DFT results

RPBE//r²SCAN+rVV10 run on (0001) surface of fluorinated α-Al₂O₃, 10.2 F atoms/nm², reaction Al(CH3)3* → Al vacancy + Al(CH3)3(g) at a top Al atom (originally bonded to 3 F and 3 O), on a reconstructed surface, cell area 1.37 nm² (remark: not checked against measurements; a state may be metastable; the starting site has a lower form; the surface has many rebuilt forms, and lower ones may exist) finished: desorption energy (E_des) of the etch product = 1.40 eV
HSE06-D3(BJ)//r²SCAN+rVV10 run on chlorinated monoclinic HfO2(-111), with 9.2 Cl per nm², reaction Hf(hfac)* + 3 Cl* → Hf vacancy + HfCl3(hfac)(g) at a top Hf atom (originally bonded to 4 O and 3 Cl), 1.31 nm² cell (remark: not checked against measurements; includes the strain of a crowded layer; may include a rearrangement of the surface) finished: desorption energy (E_des) of the etch product = 2.28 eV
ωB97M-V//r²SCAN+rVV10 run on β-ZrF₄(100) with one added ZrF₄ unit, reaction Zr(NMe2)2* + 2 F* → ZrF2(NMe2)2(g) at the added Zr atom (originally bonded to 6 F), 1.54 nm² supercell (remark: not checked against measurements; a state may be metastable) finished: desorption energy (E_des) of the etch product = 2.57 eV
rev-vdW-DF2//r²SCAN+rVV10 run on five-coordinate site of α-AlF₃(01-12), reaction AlBr* + 2 F* → Al vacancy + AlF2Br(g) at a top Al atom (originally bonded to 5 F), 1.92 nm² supercell (remark: not checked against measurements; a state may be metastable) finished: desorption energy (E_des) of the etch product = 3.98 eV